Within hybrid DFT (HSE06), a Ga vacancy near the interface of SiO2 on the polar faces of GaN (5.9 Å into the GaN from interface 1, the Ga face, (0001), of GaN against SiO2, at a site bonded to 4 N) (remark: one site in one model; the defect moves or rebonds away from this site; this method missed its lab check; includes rebonding) is found to have a mass-weighted displacement ΔQ between charge states +2 and 0 of 11.7 amu^½ Å. Within hybrid DFT (HSE06), the P_Si-V_Si complex in 4H-SiC (space group P6₃mc) (hk configuration on Si sites, total magnetic moment 1 μ_B for q = -2 and 0 μ_B for q = -3) is found to have a mass-weighted displacement ΔQ between charge states -2 and -3 of 0.72 amu^½ Å and a maximum displacement of any atom between the q = -2 and q = -3 geometries of 0.07 Å. the O interstitial at the SiO₂/Si₀.₅Ge₀.₅(001) interface (Si₀.₅Ge₀.₅ strained to Si) (0.8 Å deep in Si₀.₅Ge₀.₅ from interface 2, bonded to 2 Si in the 0 charge state and to 2 Si in the -2 state) was studied in hybrid DFT (HSE06) (remark: one site in one model; one charge is only metastable; its rebonding leaves an atom further out short of a bond; not converged with the cell's size; its depth differs with its charge; this method missed its lab check; includes rebonding), where its mass-weighted displacement ΔQ between charge states 0 and -2 equals 11.5 amu^½ Å. The V_O defect in alpha-SnO (space group P4/nmm) (overall spin moment 0 μB when the defect charge is +2, 1 μB when it is +1) was studied in DD-r2SCAN (remark: one charge is never the lowest (negative U)), where its mass-weighted displacement ΔQ between charge states +2 and +1 equals 4.44 amu^½ Å and its maximum displacement of any atom between the q = +2 and q = +1 geometries equals 0.24 Å. Within HISS, a vacancy of Si next to interstitial H in α-quartz SiO2 (space group P3221) (net spin 0 μB at charge -1 and 1 μB at charge -2) (remark: one charge is never the lowest (negative U)) is found to have a mass-weighted displacement ΔQ between charge states -1 and -2 of 7.17 amu^½ Å and a maximum displacement of any atom between the q = -1 and q = -2 geometries of 1.11 Å. Within DD-r2SCAN, the C_Si defect in beta-Si₃N₄ (overall spin moment 0 μB when the defect charge is -2, 1 μB when it is -3) (remark: one charge is never the lowest (negative U)) is found to have a mass-weighted displacement ΔQ between charge states -2 and -3 of 5.49 amu^½ Å and a maximum displacement of any atom between the q = -2 and q = -3 geometries of 0.89 Å. Within DD-r2SCAN, the Sb_Ga defect in zinc-blende GaP (overall spin moment 0 μB when the defect charge is 0, 1 μB when it is -1) is found to have a mass-weighted displacement ΔQ between charge states 0 and -1 of 4.84 amu^½ Å and a maximum displacement of any atom between the q = 0 and q = -1 geometries of 0.40 Å. The In_Si-Cᵢ complex in diamond cubic Si (space group Fd-3m) (overall spin moment 1 μB when the defect charge is 0, 0 μB when it is -1) was studied in DFT (r2SCAN), where its mass-weighted displacement ΔQ between charge states 0 and -1 equals 0.88 amu^½ Å and its maximum displacement of any atom between the q = 0 and q = -1 geometries equals 0.08 Å. Within DFT (r2SCAN), the Mo_Zn defect in B4 ZnO (overall spin moment 1 μB when the defect charge is +3, 2 μB when it is +2) is found to have a mass-weighted displacement ΔQ between charge states +3 and +2 of 2.62 amu^½ Å and a maximum displacement of any atom between the q = +3 and q = +2 geometries of 0.18 Å. Os on Sn's site in rutile SnO2 (space group P42/mnm) (net spin 3 μB at charge +1 and 2 μB at charge 0) was studied in DFT (r2SCAN), where its mass-weighted displacement ΔQ between charge states +1 and 0 equals 1.41 amu^½ Å and its maximum displacement of any atom between the q = +1 and q = 0 geometries equals 0.06 Å. Within DFT (r2SCAN), the Sc_Hf-Cuᵢ complex in monoclinic HfO₂ (space group P2₁/c) (overall spin moment 0 μB when the defect charge is +2, 1 μB when it is +1) is found to have a mass-weighted displacement ΔQ between charge states +2 and +1 of 1.85 amu^½ Å and a maximum displacement of any atom between the q = +2 and q = +1 geometries of 0.10 Å. Within HISS, the Na_In defect in zinc-blende InP (overall spin moment 0 μB when the defect charge is 0, 1 μB when it is -1) (remark: the spin is unsure) is found to have a mass-weighted displacement ΔQ between charge states 0 and -1 of 11.16 amu^½ Å and a maximum displacement of any atom between the q = 0 and q = -1 geometries of 1.05 Å.